{"compound": "Hg3Sn", "space_group": "C2/m", "method": "PBEsol", "average vF [10⁵ m/s]": 10.63}
{"compound": "simple cubic Sn", "system": "at 0.5 GPa", "method": "PW91", "remark": "doubtful", "average vF [10⁵ m/s]": 13.03}
{"compound": "Sb", "space_group": "P63/mmc", "method": "r2SCAN", "average vF [10⁵ m/s]": 10.89}
{"compound": "Co1 O1 Pd1 S1", "space_group": "R3m", "system": "+2% biaxial strain in the (11-20) plane", "method": "WC", "average vF [10⁵ m/s]": 2.487, "total energy per atom referenced to zero strain [meV per atom]": 11.03, "half-trace of the in-plane stress tensor (compression negative) [GPa]": 6.745}
{"compound": "L11 NiCu", "space_group": "R-3m", "method": "PBEsol", "average vF [10⁵ m/s]": 3.514, "largest atomic spin magnetic moment [μ_B]": 0.206}
{"compound": "Mn1 Rh1 Ti2", "space_group": "P4/mmm", "method": "PBE", "average vF [10⁵ m/s]": 3.346}
{"compound": "AgCuGa", "space_group": "R3m", "method": "LAK", "average vF [10⁵ m/s]": 10.65}
{"compound": "MoNbN2", "space_group": "P4/mmm", "method": "RPBE", "remark": "doubtful", "average vF [10⁵ m/s]": 5.173}
{"compound": "Al3 Ir1", "space_group": "R-3m", "system": "-2.4% uniaxial strain along [1-100]", "method": "LAK", "remark": "doubtful", "average vF [10⁵ m/s]": 6.950}
{"compound": "δ-NbN", "system": "on the lattice of ZrN", "method": "PBEsol", "remark": "doubtful", "average vF [10⁵ m/s]": 7.279}
{"compound": "Mo2 Nb1", "space_group": "P-3m1", "method": "r2SCAN", "remark": "doubtful", "average vF [10⁵ m/s]": 7.646}
{"compound": "TlGaBi2", "space_group": "P4/mmm", "system": "+1.6% uniaxial strain along [100]", "method": "LAK", "remark": "doubtful", "average vF [10⁵ m/s]": 6.279, "total energy per atom referenced to zero strain [meV per atom]": 0.721}
{"compound": "Fe1 Mn1 S1 Se1", "space_group": "R3m", "system": "+1.2% biaxial strain in the (10-10) plane", "method": "PBEsol", "average vF [10⁵ m/s]": 3.028, "largest atomic spin magnetic moment [μ_B]": 3.362, "total energy per atom referenced to zero strain [meV per atom]": 2.265, "half-trace of the in-plane stress tensor (compression negative) [GPa]": 2.135}
{"compound": "Bi1 Ge1 Mg1 P1", "space_group": "R3m", "system": "+1.6% uniaxial strain along [1-100]", "method": "PBE", "average vF [10⁵ m/s]": 7.355, "total energy per atom referenced to zero strain [meV per atom]": 1.359}
{"compound": "B2 IrAl", "space_group": "Pm-3m", "method": "LDA", "average vF [10⁵ m/s]": 4.726, "isotropic shear modulus μ (Hill approximation) [GPa]": 102.3, "VRH Young's modulus [GPa]": 271.3, "C11 [GPa]": 344.7, "C12 [GPa]": 217.2, "C44 [GPa]": 140.5}
{"compound": "NiAg", "space_group": "R-3m", "method": "PBEsol", "average vF [10⁵ m/s]": 3.063, "E − E(Cmmm) [meV per atom]": -55.08}